α-cristobalite SiO2(101) with 4.9 single silanols per nm², reaction O-W(NtBu)2(NMe2)* + OH → O-W(NtBu)2(OH)* + NMe2 (ligand's substitution by a radical; following O-H* + W(NtBu)2(NMe2)2 → O-W(NtBu)2(NMe2)* + HNMe2; the grafted W is bonded to one O of the surface), 1.63 nm² cell
functional: rev-vdW-DF2//r2SCAN+rVV10
remark: not checked against measurements; depends on whether the radical takes a hydrogen bond; the surface has already gained unpaired spins
transition-state energy relative to the adsorbed state: 0.45 eV
overall barrier height, largest energy difference between any state and a later, higher one, counting desorption: 0.78 eV

wurtzite ZnO with Na on 8.33% of the cation sites and Sc on 8.33% of the cation sites, stress-free, one quasi-random Zn40Na4Sc4O48 cell, uniform polarization reversal through the layered hexagonal structure
functional: HSE06 on r2SCAN+rVV10 geometries
calculated energy band gap (at the transition state): 2.76 eV

clean C54-TiSi2(001), surface Si atom (bonded to 4 Ti and Si, and to Ru of the adsorbate; level with the adsorbate-free surface's top heavy atom) beside intact adsorbed RuCp2, surface coverage 0.64 nm⁻²
functional: PBEsol ΔSCF on r2SCAN+rVV10 geometries
remark: its lab check passed, but had no case like this; the thin slab distorts; the surface is metastable, as it has a lower form; partly dissociated, with a bond stretched by over 18%; a bond of the surface opens
BE(Si 2p3/2) relative to the Fermi edge with single-line experimental calibration: 99.21 eV
Si 2p3/2 binding energy shift relative to the substrate peak: 0.05 eV

Ge-Ge bond oxidation of Ge(GeH3)2(OH)-GeH3 (germanium cluster model) by H2O2 with NH3 in aqueous solution, extra explicit H2O: 3, etchant: 1 M and preassociated, oxidation: multistep
functional: PBE0-D3(BJ)/SMD//B3LYP-D4
remark: this method missed its lab check; the change with temperature is unreliable; ωB97M-V's barriers for Ge and SiGe are far above those from measured etch rates
log10(k_Eyring/s⁻¹) per bond at 80 °C with 1 mol/L pre-associated etchant: -2.8

homogeneous gas reaction in which RhCl(PF3) oxidatively adds CH3OH to afford RhH(CH3O)Cl(PF3)
functional: r2SCAN-D4//ωB97X-D3(BJ)
remark: the same calculation in ωB97M-V missed its lab check on transition metals' reaction enthalpies
reaction enthalpy ΔHr (298 K): -88.2 kJ/mol

a-GaZnO (Ga:Zn = 5:1), O atom (bonded to 3 Ga; 2.70 Å from the defect) at interstitial H (charge -1; as H on metal; nearest metals Ga at 1.5 Å, Zn at 2.0 Å, Ga at 3.0 Å, Ga at 3.3 Å and Ga at 3.3 Å)
functional: r²SCAN
remark: not checked against measurements; a learned potential made the glass; usually not the lowest form at this charge; includes a lasting rearrangement of the glass; without the cell's charged background, about 0.2 eV higher per unit of positive charge; with the core hole its sign may differ
ΔEB(O 1s, initial state) with respect to the pristine-film O average: 0.43 eV
O 1s BE shift (initial state only, same atom, defective minus pristine): 0.23 eV

the reaction 13/5 Ti5Si3(s) + SiH2Cl2(g) → 11/5 Ti5Si4(s) + TiCl2(s) + TiH2(s)
functional: rev-vdW-DF2
remark: not checked against measurements
electronic contribution to the reaction energy: -3.36 eV
Gibbs free energy change at 200 °C for gaseous reactants and products each at 1 bar: -2.16 eV
Gibbs free energy change at 300 °C for gaseous reactants and products each at 1 bar: -1.93 eV
Gibbs free energy change at 400 °C for gaseous reactants and products each at 1 bar: -1.69 eV

gaseous Pt(O2CH), name: (formato)platinum
functional: G0W0@ωB97X-D3(BJ)//ωB97X-D3(BJ)
remark: not checked against measurements
binding energy of occupied level 7, counted from the highest, with levels of like energy grouped: 11.6 eV
binding energy of occupied level 8, counted from the highest, with levels of like energy grouped: 12.4 eV
binding energy of occupied level 9, counted from the highest, with levels of like energy grouped: 12.6 eV
binding energy of occupied level 10, counted from the highest, with levels of like energy grouped: 12.7 eV
binding energy of occupied level 11, counted from the highest, with levels of like energy grouped: 15.4 eV
binding energy of occupied level 12, counted from the highest, with levels of like energy grouped: 16.2 eV

Al(CH3)2F* on Al/Ru-terminated RuAl(110)
functional: RPBE//rev-vdW-DF2
remark: the same calculation in rev-vdW-DF2 missed its lab check; some starts fell apart, so it may be short-lived
adsorption energy (negative values indicate binding): -0.80 eV
ΔE_form (ref. Al(s), CH4(g), HF(g), H2(g)): -0.77 eV

rutile GeO2 in P42/mnm, Cu on Ge's site, charge -2, spin 1/2, about C2h symmetry, nucleus: Ge with 6 O at 1.80 to 1.93 Å, 2.83 Å from the atom with the most spin, mean of 2 alike
functional: r2SCAN on HSE06 geometries
remark: the isotropic part lacks core polarization
⁷³Ge isotropic HF parameter a: 3.86 MHz
uniaxial part (A∥ − A_iso)/2 of the Ge-73 hyperfine tensor: 0.11 MHz

cassiterite (stannic oxide), F–Ga complex (F_O–Ga_Sn), +1 charge state, S = 1/2, symmetry close to Cs
functional: DD-PBE0 on HSE06 geometries
N↑ − N↓ summed over all F atoms: 0.00 electrons
N↑ − N↓ summed over all Ga atoms: -0.01 electrons
N↑ − N↓ summed over all O atoms: 1.02 electrons
N↑ − N↓ summed over all Sn atoms: -0.01 electrons

a-InZnO (In:Zn = 1:5), In atom (bonded to 6 O; 2.63 Å from the defect) at interstitial H (charge -1; as a hydroxyl; nearest metals Zn at 2.4 Å, Zn at 2.4 Å, In at 2.6 Å, Zn at 2.7 Å and In at 2.9 Å)
functional: HSE06 on r2SCAN geometries
remark: such values missed their lab check, which had only other elements; a learned potential made the glass; it may ionize in a larger cell; metals trap two of the electrons, and in HSE06 such forms are almost never as stable as charge +1
¹¹⁵In quadrupolar coupling constant C_Q: 209 MHz

a-InGaO (In:Ga = 2:1), O atom (neighbours Ga at 1.86 Å (which has 4 O), In at 2.10 Å (5 O), In at 2.14 Å (6 O)), pristine, quenched model 8, 1 eV broadening, energies calibrated against the measured ZnO peak
functional: r2SCAN with a full core hole
remark: not checked against measurements; a learned potential made the glass
O K-edge absorption intensity at the top of peak 1 of 3 (as a cross section): 1.16 Mb
O K-edge XANES peak height (absolute cross section, 2nd of 3 peaks): 0.79 Mb
σ_abs at the 3rd of 3 O K-edge peaks: 0.33 Mb

hydroxylated wurtzite ZnO(0001) (5.6 bridging OH/nm²), O atom (in HOZn; bonded to H and Zn, and to Zn of the surface) of the adsorbed product of the step O-ZnEt* + OH → O-Zn(OH)* + Et (earlier: ZnEt2 binds at O-H and loses Et as C2H6), surface coverage 0.92 nm⁻²
functional: r2SCAN ΔSCF on r2SCAN+rVV10 geometries
remark: its lab check passed, but had no case like this; the slab has an unscreened polarization field; the slab's own field lowers the top's lines by roughly 0.2 eV against the substrate's; the product may have lower forms
O 1s binding energy (referenced to the vacuum level of the adsorbate-free surface, calibrated to one measured line): 534.80 eV
O 1s binding energy shift relative to the substrate peak: 1.52 eV
initial-state contribution to the O 1s core-level shift relative to the substrate peak: 0.34 eV

bilayer of ZrSSe (Se-Zr-S from the bottom) on PtSe2 in AbC BaC stacking, registry given bottom first, anions in caps, strained to a shared lattice constant a
functional: optB86b-vdW
remark: not checked against measurements
calculated energy band gap: 0.39 eV

dinickel silicide (Ni2Si) in Pnma, In atom occupying a Si lattice site (In_Si), chemical potentials bounded by the elemental phases or spontaneous vacancy formation, competing compounds not considered
functional: optB86b-vdW on r2SCAN geometries
remark: not checked against measurements
defect formation energy of dissolved In, Ni-rich chemical potentials, bulk In reference: 0.17 eV
defect formation energy of dissolved In, Si-rich chemical potentials, bulk In reference: 1.78 eV